CsSrAsTe3 in P21/c, (100) surface by r2SCAN+rVV10 -> ionization potential 3.72 eV
(0001) rhombohedral Bi2 S4 Sn1 surface in R-3m, #166 by r2SCAN+rVV10 -> ionization potential 6.17 eV
(100) tetragonal Be1 Mg1 P4 Si2 surface in I-4, #82 by r²SCAN -> ionization potential 5.02 eV
Fe2B2O5 in P-1, (10-2) surface by r2SCAN+U -> ionization potential 4.83 eV
(110) cubic Ag3 O4 Sb1 surface in P-43n, #218 by r²SCAN -> ionization potential 5.60 eV
K8Ag8Bi7ScCl40 in P-1, (112) surface by r²SCAN -> ionization potential 6.34 eV
Na3MoO4 in Pmn21, (010) surface by r2SCAN+U+rVV10 -> ionization potential 2.58 eV
(10-14) rhombohedral K1 S2 Sc1 surface in R-3m, #166 by r2SCAN+rVV10 -> ionization potential 4.95 eV
(010) monoclinic Ge1 Li2 Mg1 O4 surface in Pc, #7 by r²SCAN -> ionization potential 5.82 eV
(10-14) rhombohedral K1 Pr1 Te2 surface in R-3m, #166 by r2SCAN+rVV10 (remark: 4f levels left out) -> ionization potential 4.82 eV
(001) orthorhombic Cu1 In2 K1 Se4 surface in Cmcm, #63 by r2SCAN+rVV10 -> ionization potential 5.20 eV
(0001) rhombohedral B1 Na1 S2 surface in R-3c, #167 by r²SCAN -> ionization potential 5.46 eV
(110) orthorhombic perovskite NaTaO3 surface in Pnma, #62 by r²SCAN -> ionization potential 5.40 eV
(100) zircon-type ZrSiO4 surface by r²SCAN -> ionization potential 7.73 eV
(111) orthorhombic Mg1 O3 V1 surface in Cmcm, #63 by r²SCAN -> ionization potential 4.45 eV
ThTaN3 in Pnma, (100) surface by r2SCAN+rVV10 -> ionization potential 4.94 eV
(001) monoclinic Co1 Na1 O6 Sm1 W1 surface in P21, #4 by r2SCAN+U+rVV10 (remark: 4f levels left out) -> ionization potential 4.80 eV
HfTiO4 in P-1, (001) surface by r²SCAN -> ionization potential 8.07 eV
(20-1) monoclinic F2 O2 Sr2 surface in C2/m, #12 by r²SCAN -> ionization potential 5.16 eV
(10-11) trigonal Ge2 O6 Zr1 surface in P-31m, #162 by r2SCAN+rVV10 -> ionization potential 7.40 eV
(130) orthorhombic Bi1 Mg2 O6 V1 surface in Cmcm, #63 by r²SCAN -> ionization potential 5.80 eV
(010) monoclinic N3 P1 Si1 surface in Cc, #9 by r²SCAN -> ionization potential 6.74 eV
(001) tetragonal Mg1 O7 Rb2 V2 surface in P-421m, #113 by r2SCAN+U -> ionization potential 4.50 eV
(0001) hexagonal Ca2 Cu1 P3 Zn2 surface in P63/mmc, #194 by r2SCAN+rVV10 -> ionization potential 3.89 eV